r2SCAN meta-GGA run on linzhiite (FeSi2), Pb_{Si} center, 1 in 16 finished: cell length a = 2.715 angstrom, cell parameter along the c axis = 5.195 angstrom, ⟨d⟩ from the doped site to its 5 NNs = 2.581 angstrom, relative change in volume per atom = 4.316 %
BEEF-vdW run on La2YO3 (P-3m1), neutral Y-on-La antisite, 24-atom cell finished: mean density of states in a window of roughly ±0.4 eV centred on EF = 0.443 states/eV per atom
r2SCAN meta-GGA run on SrRuNiSi2 (I-4m2, no. 119), (100) surface, 8.0 Å film finished: mean nearest-neighbour distance = 2.423 angstrom, distance between the top and bottom atomic planes of the slab = 6.616 angstrom, smallest interatomic separation = 2.190 angstrom
DFT (PBEsol) run on CaNb2Pt2 (Fmmm, no. 69) finished: θD from the mean sound velocity = 133.0 K
DFT (PBEsol) run on Ti2TaIr (P4/mmm, no. 123) finished: volume per atom = 16 Å^3/atom
DFT (PBEsol) run on tetragonal Gd2Mo3O12, N_{O} center (site 3 of 4), 1 in 24 finished: cell length a = 7.416 angstrom, cell parameter along the c axis = 10.67 angstrom, mean nearest-neighbor distance dNN of the dopant site = 1.805 angstrom, relative change in volume per atom = 0.434 %
SevenNet-0 (machine-learned potential) run on ZrPd6Au2 (C2/m, no. 12), (100) surface, 16.8 Å film finished: surface energy per unit area = 1.2 J m-2
r2SCAN meta-GGA run on Ca5Zn4Ga (P4/mmm, no. 123), (101) surface, 7.1 Å film finished: surface energy per unit area = 0.9 J m-2
r2SCAN meta-GGA run on Ge3Si2C (P3m1, no. 156), (11-20) surface, 5.6 Å film finished: mean density of states in a window of roughly ±0.2 eV centred on EF = 0.241 states/eV per atom
HSE06 hybrid DFT run on KHBr2 (I4/mcm), Se substituting for Br, 1 in 16 finished: cell length a = 7.415 angstrom, cell parameter along the c axis = 8.538 angstrom, mean nearest-neighbor distance dNN of the dopant site = 1.500 angstrom, relative change in volume per atom = 1.544 %
r2SCAN meta-GGA run on Zr3W3Al2C4 (P-3m1, no. 164), C_{Al}^{×} center, 48-atom cell finished: mean outward displacement of first-shell atoms from the defect site = -0.032 angstrom, maximum atomic displacement in the host lattice = 0.133 angstrom
DFT-LDA run on ordered Zr0.5Ti1.5N (Amm2, no. 38), Ti_{Zr}^{×} center, 24-atom cell, from the pure elements (remark: doubtful: it includes the strain energy of another functional's geometry) finished: ΔEf = 0.1 eV